DFT results

Formula, System, Method, Remark, Result
breakdown of CHNC already adsorbed on ruthenium (0001) into CH* and CN*, -, harmonic transition-state theory on optB88-vdW//rev-vdW-DF2, the same calculation in rev-vdW-DF2 missed its lab check on barriers, "log10 of the forward rate constant in s⁻¹ (200 °C) 8.5; log10 of the forward rate constant in s⁻¹ (300 °C) 9.4; log10 of the forward rate constant in s⁻¹ (400 °C) 10.0; log10 of the backward rate constant in s⁻¹ (300 °C, per site at unit coverages) 0.1"
Mo(CH2CHCHCH2)3(ads) → Mo(CH2CHCHCH2)2(CH2CHCHCH)(ads) + H(ads) on the Mo(110) surface, -, harmonic transition-state theory on RPBE//rev-vdW-DF2, "the barrier may be far too high, as the path may not begin at the reactant's lowest pose", "log10 of the forward rate constant in s⁻¹ (200 °C) -22.3; log10 of the forward rate constant in s⁻¹ (300 °C) -16.1; log10 of the forward rate constant in s⁻¹ (400 °C) -11.8; log10 of the backward rate constant in s⁻¹ (300 °C, per site at unit coverages) -26.0; log10 of the reaction probability per collision from the gas (300 °C) -5.7"
dissociation of adsorbed Si3H8 into adsorbed SiH3SiH2 and SiH3 on the Si-terminated NbSi2(10-12) surface, -, harmonic transition-state theory on rev-vdW-DF2, this method missed its lab check on barriers; it probably has a faster way to split; no saddle was found on the path, "log10 of the forward rate constant in s⁻¹ (200 °C) 13.0; log10 of the forward rate constant in s⁻¹ (300 °C) 13.1; log10 of the forward rate constant in s⁻¹ (400 °C) 13.1; log10 of the backward rate constant in s⁻¹ (300 °C, per site at unit coverages) 5.1; log10 of the reaction probability per collision from the gas (300 °C) 0.0"
COH(ads) → CO(ads) + H(ads) on the Rh(111) surface, -, harmonic transition-state theory on r2SCAN+rVV10//rev-vdW-DF2, the same calculation in rev-vdW-DF2 missed its lab check on barriers; the slab's lower magnetic state isn't used, "log10 of the forward rate constant in s⁻¹ (200 °C) 3.1; log10 of the forward rate constant in s⁻¹ (300 °C) 4.8; log10 of the forward rate constant in s⁻¹ (400 °C) 6.0; log10 of the backward rate constant in s⁻¹ (300 °C, per site at unit coverages) -2.7"
CH3CO(ads) → CH3C(ads) + O(ads) on the Ir(211) surface, -, harmonic transition-state theory on r2SCAN+rVV10//rev-vdW-DF2, the same calculation in rev-vdW-DF2 missed its lab check on barriers, "log10 of the forward rate constant in s⁻¹ (200 °C) -0.2; log10 of the forward rate constant in s⁻¹ (300 °C) 2.0; log10 of the forward rate constant in s⁻¹ (400 °C) 3.5; log10 of the backward rate constant in s⁻¹ (300 °C, per site at unit coverages) -1.0"
CH3C(CH2)NC(CH3)NC(CH2)CH2(ads) → CH3C(CH)NC(CH3)NC(CH2)CH2(ads) + H(ads) on the Cu(111) surface, -, harmonic transition-state theory on r2SCAN+rVV10//rev-vdW-DF2, the same calculation in rev-vdW-DF2 missed its lab check on barriers, "log10 of the forward rate constant in s⁻¹ (200 °C) 2.6; log10 of the forward rate constant in s⁻¹ (300 °C) 4.4; log10 of the forward rate constant in s⁻¹ (400 °C) 5.6; log10 of the backward rate constant in s⁻¹ (300 °C, per site at unit coverages) 6.3"
*CH3NC(CH3)NC + *O → *CH2NC(CH3)NC + *OH on Ni(111), -, harmonic transition-state theory on RPBE//rev-vdW-DF2, -, "log10 of the forward rate constant in s⁻¹ (200 °C, per site at unit coverages) -0.4; log10 of the forward rate constant in s⁻¹ (300 °C, per site at unit coverages) 1.8; log10 of the forward rate constant in s⁻¹ (400 °C, per site at unit coverages) 3.3; log10 of the backward rate constant in s⁻¹ (300 °C, per site at unit coverages) 6.1"
the reaction SiHI2* → SiI2* + H* on Ni/Si-terminated NiSi(010) (axes b < a < c), -, harmonic transition-state theory on RPBE//rev-vdW-DF2, "a bond is so stretched that an adsorbate may be little more than its pieces; the barrier may be far too high, as the path may not begin at the reactant's lowest pose", log10 of the forward rate constant in s⁻¹ (200 °C) 11.3; log10 of the forward rate constant in s⁻¹ (300 °C) 11.6; log10 of the forward rate constant in s⁻¹ (400 °C) 11.9
"cleavage of hydrogen from surface-bound SiH3F, with SiH2F and H both staying adsorbed, on tetragonal WSi2(112) terminated by silicon", -, harmonic transition-state theory on optB88-vdW//rev-vdW-DF2, the same calculation in rev-vdW-DF2 missed its lab check on barriers, "log10 of the forward rate constant in s⁻¹ (200 °C) 8.4; log10 of the forward rate constant in s⁻¹ (300 °C) 8.9; log10 of the forward rate constant in s⁻¹ (400 °C) 9.3; log10 of the backward rate constant in s⁻¹ (300 °C, per site at unit coverages) 0.2; log10 of the reaction probability per collision from the gas (300 °C) -3.3"
the reaction SiCl2N(C(CH3)(NCH3))(CH3)* → Me-amd* + SiCl2* on Si-terminated NiSi2(111), "Me-amd: N,N'-dimethylacetamidinate", harmonic transition-state theory on rev-vdW-DF2, this method missed its lab check on barriers, "log10 of the forward rate constant in s⁻¹ (200 °C) 4.9; log10 of the forward rate constant in s⁻¹ (300 °C) 6.3; log10 of the forward rate constant in s⁻¹ (400 °C) 7.4; log10 of the backward rate constant in s⁻¹ (300 °C, per site at unit coverages) 6.7"